DFT results

HfTi3Si3Ge in Pm, monoclinic was studied in optB88-vdW, where its density of states within about 0.2 eV of the Fermi energy equals 0.311 states/eV per atom.
In3P2As in P3m1 (+1.5% biaxial strain in the (0001) plane, other dimensions held) was studied in HSE06@PBE, where its calculated band gap equals 0.88 eV.
TiNbAlC in P-6m2 (+1.6% biaxial strain in the (0001) plane) was studied in r2SCAN, where its strain along the (0001) plane normal equals -1.066 %.
Within MACE-MPA-0 (machine-learned potential), Ta2NbP3 in Pmc2_1, orthorhombic is found to have an E_form of -0.55 eV atom⁻¹.
ordered ZnS0.25Se0.75 in Pm, monoclinic was studied in PBE, where its calculated band gap equals 1.24 eV.
potassium tetrafluoroargentate(II) in I4/mmm, tetragonal ((110)-plane biaxial strain: +1.5%) was studied in r2SCAN, where its strain along the (110) plane normal equals -1.971 %.
Ti6AlSiC4 in P-6m2, hexagonal (under 2 GPa) was studied in revPBE, where its density of states within about 0.4 eV of the Fermi energy equals 0.311 states/eV per atom.
Within PBEsol, Cd5Se4Te in I-4m2 is found to have an effective mass of electrons of 0.04 m0.